cubic Si (No. 227), interstitial ruthenium atom at a pure-edge Lomer dislocation, Burgers vector 1/2⟨110⟩, line along ⟨110⟩, glide plane (001), core structure: 5/7 ring, one defect per 15.4 Å of line | dielectric-dependent r2SCAN hybrid on r2SCAN geometries (remark: the same calculation in r2SCAN missed its lab check; the crystal between the cell's cores is strongly sheared) | binding energy to the dislocation (positive if they attract, charge 0): 0.37 eV
GaAs (F-43m), Mg on Ga's site at the Ga core of the 30° Shockley partial, Burgers vector 1/6⟨112⟩, line along ⟨110⟩, glide plane (111), core structure: glide set, with its core atoms paired along the line, one defect per 16.0 Å of line | r²SCAN (remark: this method missed its lab check in Si; includes the potential of a charged line, which depends on the cell) | binding energy to the dislocation (positive if they attract, charge -1): 0.23 eV